Calculations on PdSi2Zr2 [No. 127] with DFT (r2SCAN) yield a crystallographic density D_x of 6.763 g/cc, an average nearest-neighbor distance of 2.540 angstrom, a lattice parameter a of 6.465 angstrom, a cell parameter along the c axis of 4.053 angstrom and a mean bond length between the Pd site and its 4 nearest neighbours of 2.539 angstrom.